Computed values

Q: What does r²SCAN give for Chevrel LiMo6Se8?
A: The current spin polarization (I_maj − I_min)/(I_maj + I_min) is 14 %, the minimum directional plasma frequency is 1.16 eV, the largest plasma energy ħω_p along any direction is 1.39 eV, the ρ × λ is 49.2 10⁻¹⁶ Ω m², the best-axis ρλ product is 47.2 10⁻¹⁶ Ω m² and the resistivity × electron MFP, worst axis is 53.8 10⁻¹⁶ Ω m².